At the HSE06 level, a $\mathrm{N_{i}}$ center in cubic boron monoarsenide (charge state +1) (remark: from a small supercell, whose images affect the defect strongly; rough, as an atom is too loosely held to be harmonic) shows a smallest eigenvalue of the on-site force-constant matrix of N of 2.3 eV/Å², an intermediate principal value of the onsite force-constant tensor Φ$_{ii}$ of the nitrogen atom of 26.5 eV/Å² and an on-site spring constant k$_{max}$ of nitrogen in the direction of greatest stiffness of 49.7 eV/Å².

According to HSE06 on r²SCAN+rVV10 geometries, the N_O defect at the head-to-tail 90° (011) domain wall in Pca21 HfO$_2$ (a twin that exchanges b and c, by the operation (a,c,b), charge -1, defect at (0.25, 0.75, 0.25) of the non-polar parent's cell, O site 3-fold in one domain and 4-fold in the other, one defect per 74 Å² of wall, wall moving with oxygen staying in its cation tetrahedron) (remark: not checked against measurements) has an activation energy for motion of an equal area of pristine domain wall of 0.060 eV.

At the transition-state theory on HSE06-D3(BJ)//r²SCAN+rVV10 level, the reaction SiH2Cl2(g) → SiHCl2* + H* (dissociative adsorption; SiHCl2 goes to the Si atom and H to the Ga atom) at the two atoms of one dimer (bare Si and bare Ga) on clean (001) surface of silicon with 2×1 periodicity (2.36 nm² supercell) (remark: r2SCAN+rVV10 missed its lab check on barriers) shows a log10 k$_{ads}$→TS (k in s⁻¹) at 800 °C of 8.3 and a log10 k$_{ads}$→TS (k in s⁻¹) at 1000 °C of 8.9.

According to HSE06, oxygen vacancy near the a-Al$_2$O$_3$/a-InGaZn$_4$O$_7$ interface (a-InGaZn$_4$O$_7$ side, 6.7 Å from interface 2, local coordination 1 Ga + 1 In + 1 Zn) (remark: one site in one model) has an integrated spin density in charge state 0 of 0.00 μ_B and a closest Ga···Zn approach across the vacancy at charge state 0 of 2.54 Å.

According to RPBE ΔSCF on r²SCAN+rVV10 geometries, a Co atom (in C2CoNO3; bonded to N and 2 C, and to Si and Co of the surface) of reacted Co(CO)3(NO) (split into C2CoNO3 (on Co and Si) and CO (on Co)) on uncovered (111) face of CoSi$_2$ with a terminal silicon–cobalt–silicon trilayer (adsorbate coverage of 0.91 per nm²) (remark: not checked against measurements; other products may be lower; less sure for a transition metal in a compound) has a Co 2p3/2 core-level shift relative to Co bonded to N and 3 C in gas-phase Co(CO)$_3$(NO), with the work function of the adsorbate-free surface added of -2.58 eV.

According to RPBE-D3//r²SCAN+rVV10, atomic Cl adsorbed on zinc-blende ZnS(110), with one H2S for each top Zn, a third of them split into SH and H (coverage 0.82 per nm², reacted: on 1 Zn, H2S came loose from the slab, and in the surface 1 S-Zn bond opened) (remark: not checked against measurements; the surface is metastable, as it has a lower form; other products may be lower) has a reaction energy for chemisorption from the gas, with reaction at the surface (negative = exothermic) of -1.67 eV.

According to r²SCAN+rVV10, H2 adsorbed on a full inhibitor layer of (dimethylamino)trimethylsilane (bound by SiMe3(NMe2) + H* → SiC3H9* + C2H7N; 0.7 per nm²) on methyl-terminated amorphous SiO$_2$ with residual OH (2.8 Si-CH$_3$ and 1.4 OH per nm²), a model of SiOCH (surface cell area 1.45 nm²) (remark: one patch of a glass that a learned potential made; the slab may have a lower form) has a μ$_{cell}$(after adsorption) − μ$_{cell}$(before adsorption), positive for the positive end outward of 0.01 e Å, a ZPE correction to the adsorption energy of 0.03 eV and an adsorption entropy from harmonic vibrational frequencies at 250 °C and 1 bar of -44 J/(mol K).

According to RPBE at r²SCAN's lattice, the $\mathrm{H_{i}}$-$\mathrm{Vac_{O}}$ associate in rutile stannic oxide in No. 136 (charge +1, C2v symmetry, local vibrational mode: the 3rd highest of 3) (remark: the H fills the vacancy; may lie within the host's longitudinal optical band) has a harmonic frequency of 763 1/cm.

At the ωB97M-V//ωB97X-D3(BJ) level, gaseous Rh(acac)(CO) (acac: acetylacetonate) shows a 2S+1 (ground state) of 1.

At the r²SCAN with HSE06 band edges level, a $\mathrm{Cl_{N}}$ center in zinc-blende boron nitride shows a most positive stable charge state of 2 e.

At the ωB97X-D3(BJ) level, gaseous CoOI (name: iodooxocobalt) shows a R_Co–O of 1.617 Å, a R_Co–I of 2.443 Å and an I–Co–O interatomic angle of 180 °.

At the transition-state theory with Eckart tunneling on ωB97M-V//ωB97X-D3(BJ) level, the gas-phase ligand exchange Pt(acac)2 + Si2H6 → PtH(acac) + CH3C(O)CHC(CH3)OSiH2SiH3 (acac: acetylacetonate) (remark: not checked against measurements) shows a log10 of the bimolecular rate constant in cm³/(molecule·s) at 100 °C (high-pressure limit) of -27.3, a log10 of the bimolecular rate constant in cm³/(molecule·s) at 200 °C (high-pressure limit) of -24.5, a log10 of the bimolecular rate constant in cm³/(molecule·s) at 300 °C (high-pressure limit) of -22.6 and a log10 of the bimolecular rate constant in cm³/(molecule·s) at 400 °C (high-pressure limit) of -21.3.

At the r²SCAN+rVV10 level, a short-circuited Ru(0001)/Hf$_{0.5}$Zr$_{0.5}$O$_2$(111)/Ru(0001) capacitor with a polar Pca2_1 film (6 cation planes thick, ordered alloy, hcp Ru strained to fit the film, abrupt single-domain model, polarization counted from cubic fluorite, polarized from bottom to top, with one added H atom just above cation plane 5 from the bottom (by its place in the cubic fluorite), one per 45 Å², neutral cell, planes counted from the interface that the polarization points away from) (remark: not checked against measurements) shows a DOS(E$_F$) of cation plane 1 of 0.092 per eV per cation, a DOS(E$_F$) of cation plane 2 of 0.0054 per eV per cation, a DOS(E$_F$) of cation plane 3 of 0.00028 per eV per cation, a DOS(E$_F$) of cation plane 4 of 0.00031 per eV per cation, a DOS(E$_F$) of cation plane 5 of 0.0067 per eV per cation and a DOS(E$_F$) of cation plane 6 of 0.14 per eV per cation.

At the LAK on r²SCAN geometries level, a Zn atom (bonded to 4 O; 2.62 Å from the defect) at interstitial H (charge -1; as H on metal; nearest metals Ga at 1.6 Å, In at 2.5 Å, In at 2.5 Å, Zn at 2.6 Å and Ga at 2.6 Å) in amorphous InGaZnO4 of low density (5.53 g/cm³) (remark: such values missed their lab check; a learned potential made the glass; usually not the lowest form at this charge) shows a ⁶⁷Zn C_Q of 37.1 MHz.

According to r²SCAN+rVV10//rev-vdW-DF2, the reaction RhH(PF3)4* → RhH(PF3)3* + PF3* on Al/Rh-terminated RhAl(110) (remark: the same calculation in rev-vdW-DF2 missed its lab check) has an activation barrier relative to the adsorbed reactant of 0.64 eV and a transition-state level on the energy profile, with the gas-phase reactant as zero of -0.08 eV.

At the LDA level, Ge-substituted ZrO$_2$ with the tetragonal P42/nmc structure and an Ge cation fraction of 9.38% (fully relaxed, single Zr$_{29}$Ge$_3$O$_{64}$ SQS) (remark: not checked against measurements; the cell is held, and may deform if free) shows an average high-frequency dielectric constant ε$_∞$ of 5.49.